When HfV2In [P4/mmm] is calculated with PET-OMat-S (machine-learned potential) (remark: not the ground state), the lowest zone-centre optic mode frequency (negative when imaginary) is 85.27 cm-1.

When SrCdSCl2 [P2/m, monoclinic] is calculated with rVV10, the lowest zone-centre optic mode frequency (negative when imaginary) is 24.45 cm-1.

When Zn2InAs2 [I4/mmm, tetragonal] is calculated with PBEsol, the lowest zone-centre optic mode frequency (negative when imaginary) is 28.30 cm-1.

We ran HSE06 on InGaAlSb3 [Cm, monoclinic] (uniaxial strain ε = +1.5% along [001]) and found that its lowest zone-centre optic mode frequency (negative when imaginary) is 52.30 cm-1.

When Ta6AgAu [Pm-3, cubic] is calculated with PET-MAD-S 1.6 (machine-learned potential), the lowest zone-centre optic mode frequency (negative when imaginary) is 65.82 cm-1.

When Ba2CaSe3 [P-3m1] is calculated with SevenNet-0+D3(BJ) (machine-learned potential), the lowest zone-centre optic mode frequency (negative when imaginary) is 56.82 cm-1.

When YbPd2 [Fd-3m, cubic] is calculated with PET-OMat-S (machine-learned potential), the lowest zone-centre optic mode frequency (negative when imaginary) is -33.71 cm-1.

When GdNiBi2 [P4/nmm] is calculated with PET-OMat-S (machine-learned potential), the lowest zone-centre optic mode frequency (negative when imaginary) is -34.18 cm-1.

When AsInO3 [Pnma, orthorhombic] is calculated with SevenNet-l3i5 (machine-learned potential), the lowest zone-centre optic mode frequency (negative when imaginary) is 75.12 cm-1.

When CdIrNiGa [F-43m, cubic] is calculated with PBEsol, the lowest zone-centre optic mode frequency (negative when imaginary) is 127.3 cm-1.

When Ag7Au2 [I4/mmm, tetragonal] is calculated with EAM (force field), the lowest zone-centre optic mode frequency (negative when imaginary) is 30.72 cm-1.

We ran PBEsol on Na2ScSbTe4 [P2/m] and found that its lowest zone-centre optic mode frequency (negative when imaginary) is 41.70 cm-1.

When InCuGeS3 [Ama2, orthorhombic] is calculated with PET-OMat-S (machine-learned potential), the lowest zone-centre optic mode frequency (negative when imaginary) is 25.94 cm-1.

When Ti4TaAl5 [P4/mmm, tetragonal] is calculated with EAM (force field) (remark: doubtful: it relaxed to a cell whose proportions differ from the given one's by over 8%), the lowest zone-centre optic mode frequency (negative when imaginary) is 31.47 cm-1.

When TaIrCo4 [F-43m, cubic] is calculated with LDA (remark: doubtful), the lowest zone-centre optic mode frequency (negative when imaginary) is 82.91 cm-1.

We ran r2SCAN on Cu2NiSn [P4/mmm, tetragonal] and found that its lowest zone-centre optic mode frequency (negative when imaginary) is 122.3 cm-1.